Formula & Theory & Remark & Result \\
\hline
Pm-3m Sr3SnO(100) on Fm-3m NaI(100) & r2SCAN+rVV10 & this method failed a lab check: work of separation & ideal work of separation (W$_{sep}$) 0.30 J/m² \\
trigonal CaMg$_2$Sb$_2$(0001) covered by tetragonal Ga$_2$Te$_5$(100) & r2SCAN+rVV10 & - & ideal work of separation (W$_{sep}$) 0.35 J/m²; shortest film–substrate distance 2.89 Å; interface dipole 0.54 eV \\
hexagonal MgTe(11$\bar{2}$0) covered by rhombohedral LaAlO$_3$(11$\bar{2}$0) & r2SCAN+rVV10 & - & ideal work of separation (W$_{sep}$) 0.95 J/m²; shortest film–substrate distance 1.91 Å; interface dipole -0.39 eV \\
tetragonal MnF$_2$(100) covered by CsCl-type PrHg(110) & r2SCAN+rVV10 & this method failed a lab check: work of separation & ideal work of separation (W$_{sep}$) 1.14 J/m² \\
rhombohedral KPrS$_2$(10$\bar{1}$4) covered by tetragonal Ba$_2$PbO$_4$(001) & r2SCAN+rVV10 & - & ideal work of separation (W$_{sep}$) 1.21 J/m²; shortest film–substrate distance 2.39 Å; interface dipole -1.85 eV \\
hexagonal WS$_2$(0001) covered by tetragonal ZnF$_2$(101) & r2SCAN+rVV10 & - & ideal work of separation (W$_{sep}$) 0.34 J/m²; shortest film–substrate distance 2.86 Å; interface dipole 0.44 eV \\
Pm-3m CuAu3(100) on P42/nmc ZrO2(001) & r2SCAN+rVV10 & this method failed a lab check: work of separation & ideal work of separation (W$_{sep}$) 0.92 J/m² \\
cubic CsBr(110) covered by X$_1$-La$_2$SiO$_5$(100) & r2SCAN+rVV10 & - & ideal work of separation (W$_{sep}$) 0.63 J/m²; shortest film–substrate distance 2.96 Å; interface dipole -0.04 eV \\
cubic LuRh$_2$(111) covered by rhombohedral Pt$_3$Te$_4$(0001) & r2SCAN+rVV10 & - & ideal work of separation (W$_{sep}$) 2.24 J/m²; shortest film–substrate distance 2.49 Å; work function difference (Pt$_3$Te$_4$ minus LuRh$_2$) 0.91 eV \\
monoclinic LaTaO$_4$(100) covered by orthorhombic BaTiO$_3$(010) & r2SCAN+rVV10 & - & ideal work of separation (W$_{sep}$) 1.34 J/m²; shortest film–substrate distance 2.36 Å; interface dipole 0.26 eV \\
P63/mmc Ru2B3(10-11) on Fm-3m Pd(100) & r2SCAN+rVV10 & - & ideal work of separation (W$_{sep}$) 4.47 J/m²; shortest film–substrate distance 1.99 Å; work function difference (Ru$_2$B$_3$ minus Pd) 0.15 eV \\
R-3m PtTe(0001) on P63/mmc WS2(0001) & r2SCAN+rVV10 & this method failed a lab check: work of separation & ideal work of separation (W$_{sep}$) 0.34 J/m² \\
rhombohedral MgPdF$_6$(01$\bar{1}$2) covered by tetragonal Ta$_5$Ge$_3$(110) & r2SCAN+rVV10 & this method failed a lab check: work of separation & ideal work of separation (W$_{sep}$) 4.94 J/m² \\
P3m1 CuScS2(11-20) on F-43m SiC(110) & r2SCAN+rVV10 & - & ideal work of separation (W$_{sep}$) 1.48 J/m²; shortest film–substrate distance 2.01 Å; interface dipole -0.20 eV \\
tetragonal SrCu$_2$O$_2$(100) covered by tetragonal TiSb$_2$(110) & r2SCAN+rVV10 & this method failed a lab check: work of separation & ideal work of separation (W$_{sep}$) 1.15 J/m² \\
trigonal La$_2$O$_2$Se(0001) covered by hexagonal Ba$_4$Ta$_2$O$_9$(0001) & r2SCAN+rVV10 & - & ideal work of separation (W$_{sep}$) 0.55 J/m²; shortest film–substrate distance 2.38 Å; interface dipole -2.28 eV \\